First-principles data

When an O atom (neighbours Ga at 1.86 Å (which has 3 O), In at 2.06 Å (5 O), In at 2.11 Å (5 O); 2.39 Å from the defect) at an O vacancy (charge 0; the missing O was bonded to 2 In and 1 Ga; nearest metals Ga at 1.6 Å, In at 1.9 Å, In at 2.6 Å, Ga at 3.1 Å and In at 3.6 Å) in amorphous In-Ga-O with In:Ga = 2:1 is calculated with r2SCAN with half a core hole (remark: such values missed their lab check; a learned potential made the glass), the chemical shift of the O K absorption edge onset vs. the same atom with the defect absent is -0.48 eV and the O K-edge XAS centroid shift vs. the same atom in the defect-free structure is -0.30 eV.

When an O atom (neighbours Ga at 1.91 Å (which has 4 O), Zn at 1.98 Å (4 O), Zn at 2.12 Å (4 O), Zn at 2.13 Å (5 O); 2.46 Å from the defect) at an O vacancy (charge +2; the missing O was bonded to 1 In, 1 Ga and 2 Zn; nearest metals Zn at 1.5 Å, Ga at 2.3 Å, In at 2.4 Å, Ga at 3.2 Å and Zn at 3.3 Å) in amorphous InGaZnO4 with a low mass density of 5.53 g cm⁻³ is calculated with r2SCAN with half a core hole (remark: such values missed their lab check; a learned potential made the glass), the chemical shift of the O K absorption edge onset vs. the same atom with the defect absent is -0.28 eV and the O K-edge XAS centroid shift vs. the same atom in the defect-free structure is -0.68 eV.

We ran r2SCAN with a full core hole on an O atom (neighbours Ga at 1.88 Å (which has 4 O), Ga at 1.90 Å (4 O), Ga at 1.93 Å (4 O); 3.81 Å from the defect) at an O vacancy (charge +2; the missing O was bonded to 3 Ga; nearest metals Ga at 1.7 Å, Ga at 2.1 Å, Ga at 2.2 Å, Ga at 2.5 Å and Ga at 3.3 Å) in amorphous In-Ga-O with In:Ga = 1:5 (remark: such values missed their lab check; a learned potential made the glass) and found that its chemical shift of the O K absorption edge onset vs. the same atom with the defect absent is 0.67 eV and its O K-edge XAS centroid shift vs. the same atom in the defect-free structure is -0.23 eV.

We ran r2SCAN with a full core hole on the O atom (of those within 4 Å) whose 1s level changes most at an O vacancy (charge 0) in amorphous In-Ga-O with In:Ga = 1:1 (remark: such values missed their lab check; a learned potential made the glass; some sites may ionize in a larger cell; some sites aren't minima in HSE06; some sites include a lasting rearrangement of the glass) and found that its mean change in the O K-edge absorption threshold of each atom on introducing the defect, over the 5 O atoms bonded to 3 Ga is -0.23 eV, its site-averaged O K-edge onset shift ΔE_onset for O bonded to 2 In and 1 Ga (11 sites, relative to the same atom in the defect-free cell) is -0.42 eV, its site-averaged O K-edge onset shift ΔE_onset for O bonded to 2 In and 2 Ga (3 sites, relative to the same atom in the defect-free cell) is -0.49 eV, its mean change in the O K-edge absorption threshold of each atom on introducing the defect, over the 3 O atoms bonded to 3 In is -0.25 eV, its site-averaged O K-edge onset shift ΔE_onset for O bonded to 3 In and 1 Ga (3 sites, relative to the same atom in the defect-free cell) is -0.30 eV and its site-averaged O K-edge onset shift ΔE_onset for O bonded to 1 In and 2 Ga (5 sites, relative to the same atom in the defect-free cell) is -0.09 eV.

When an O atom (neighbours Ga at 1.96 Å (which has 4 O), In at 2.22 Å (5 O), In at 2.27 Å (5 O), In at 2.30 Å (6 O); 2.42 Å from the defect) at an O vacancy (charge +2; the missing O was bonded to 4 In; nearest metals In at 2.2 Å, In at 2.4 Å, In at 2.6 Å, Ga at 2.7 Å and In at 2.8 Å) in amorphous In-Ga-Zn oxide (In:Ga:Zn = 2:3:1) is calculated with r2SCAN with a full core hole (remark: such values missed their lab check; a learned potential made the glass), the chemical shift of the O K absorption edge onset vs. the same atom with the defect absent is 0.14 eV and the O K-edge XAS centroid shift vs. the same atom in the defect-free structure is 0.02 eV.

We ran r2SCAN with half a core hole on an O atom (neighbours Zn at 2.01 Å (which has 4 O), In at 2.11 Å (5 O), In at 2.20 Å (5 O), In at 2.32 Å (4 O); 3.29 Å from the defect) at an O vacancy (charge 0; the missing O was bonded to 3 In; nearest metals In at 1.4 Å, In at 2.1 Å, In at 2.4 Å, In at 3.3 Å and In at 3.3 Å) in amorphous In-Zn-O with In:Zn = 2:1 (remark: such values missed their lab check; a learned potential made the glass) and found that its chemical shift of the O K absorption edge onset vs. the same atom with the defect absent is -0.30 eV and its O K-edge XAS centroid shift vs. the same atom in the defect-free structure is 0.08 eV.

When an O atom (of a hydroxyl; neighbours Ga at 2.06 Å (which has 6 O), Zn at 2.07 Å (4 O), Ga at 2.25 Å (5 O); H at 0.971 Å; 0.97 Å from the defect) at interstitial H (charge +1; as a hydroxyl; nearest metals Ga at 2.3 Å, Zn at 2.3 Å, Ga at 2.6 Å, Ga at 2.7 Å and Ga at 2.8 Å) in amorphous Ga-Zn oxide (Ga:Zn = 5:1) is calculated with r2SCAN with half a core hole (remark: such values missed their lab check; a learned potential made the glass; includes a lasting rearrangement of the glass), the chemical shift of the O K absorption edge onset vs. the same atom with the defect absent is 1.66 eV and the O K-edge XAS centroid shift vs. the same atom in the defect-free structure is 1.16 eV.

When an O atom (neighbours Ga at 1.83 Å (which has 4 O), Ga at 1.89 Å (5 O), Ga at 2.14 Å (5 O); 1.59 Å from the defect) at an O vacancy (charge +2; the missing O was bonded to 3 Ga; nearest metals Ga at 1.4 Å, Ga at 2.0 Å, Ga at 2.3 Å, Ga at 2.7 Å and Ga at 3.3 Å) in amorphous Ga2O3 is calculated with LAK with a full core hole on r2SCAN geometries (remark: such values missed their lab check; a learned potential made the glass), the chemical shift of the O K absorption edge onset vs. the same atom with the defect absent is -1.00 eV and the O K-edge XAS centroid shift vs. the same atom in the defect-free structure is -0.03 eV.